crystal	space group	case	method	remark	result
CoNi₇Si₈	P1̄	dilute Pb impurity	r²SCAN	-	Pb solution energy E_sol 2.25 eV; Pb dissolution enthalpy under solute-saturated conditions 2.25 eV; volume change per Pb solute atom 12.5 Å^3
ZrCu2Zn	Fm-3m	-	r²SCAN	-	shear elastic modulus 50 GPa; elastic modulus 134 GPa
BiSbTe₃	R3m	-	HSE06+D3	-	volume per atom 31.4 Å3/atom
LiPd2Be	Fm-3m	(110) surface	r²SCAN	-	E_surf 1.46 J m⁻²
GaAl₃N₄	Pm	nickel substitutional on gallium (Ni_Ga)	the study of a defect (r2SCAN, against HSE06's band edges)	-	defect formation energy E_f (EF at midgap, most favorable chemical potentials) 3.36 eV
(010) Ag₂CdGeTeS₃ surface	Cm	-	r2SCAN+rVV10	-	non-dissociative H₂S adsorption energy E_ads with the chosen functional -0.88 eV
MgZnSi₂As₄	I4̄	-	r2SCAN+rVV10	-	heat of formation -0.32 eV/atom
GGG (Gd₃Ga₅O₁₂)	-	sulfur interstitial defect (Sᵢ)	r²SCAN	-	binding energy (BE) of one additional S atom -4.35 eV; ΔV on adding one S atom 21.8 Å^3; change in the cell's net magnetic moment due to a single sulfur interstitial 0.00 μ_B
(310) Mn₃Pd₇ surface	C2/m	-	r²SCAN	-	E_surf 1.69 J m⁻²
Fe3AlSi2	P4/mmm	-	r²SCAN	-	shear elastic modulus 155 GPa; elastic modulus 384 GPa
TbBiO₂Cl₂	P4/nmm	-	r2SCAN+rVV10	4f levels left out	computed electronic band gap 3.33 eV
TiGe2O6	P42/mnm	(101) surface	r2SCAN+rVV10	-	E_surf 1.28 J m⁻²